First-principles data

At the DFT-HSE06 level, Ag on the Ge site in phenacite-type trigermanium tetranitride (8.33% Ag-doped) (remark: doubtful) shows a calculated largest gap near EF of 1.338 eV.
At the BEEF-vdW level, Ta4Ti2SnPb [C2] shows a calculated bandgap energy of 0.00 eV.
According to MVS, S on the Se site in Sc3 Se2 Si1 [No. 71] (25% S-doped) has a N(E) within ~0.4 eV of EF of 0.320 states/eV per atom.
At the DFT-PBEsol level, neutral antisite Sb on the As sublattice (site 1 of 4) in Al3 As4 In4 Sb3 [No. 44] (28-atom supercell, referenced to the pure elements) shows an E_f of 0.42 eV.